First-principles data

- MgCdZn2O4 (magnesium cadmium zinc oxide) [Pmm2]: DFT (LDA) bulk modulus 140 GPa
- LiGaS2 [Pca21]: PET-OMAD-S+D3(BJ) (machine-learned potential) transverse speed of sound in a polycrystal 2.618 km/s, elastic Debye temperature 325.1 K